Calculated properties

- monoclinic Cs5GeO3(NH)(NH2) [#12], gap: HSE06, wavelength: 589, thickness: 500: DFT-r2SCAN calculated E_P at the smallest direct gap 0.09 eV
- rhombohedral Mg2AlNbO6 [#146], gap: HSE06, wavelength: 589, thickness: 500: DFT-r2SCAN calculated E_P at the smallest direct gap 0.37 eV
- γ-indium monoselenide, gap: G0W0, wavelength: 589, thickness: 500: r2SCAN+rVV10 calculated E_P at the smallest direct gap 3.09 eV
- monoclinic SrBiCdFeO6 [#4], gap: HSE06, wavelength: 589, thickness: 500: r2SCAN+U calculated E_P at the smallest direct gap 0.00 eV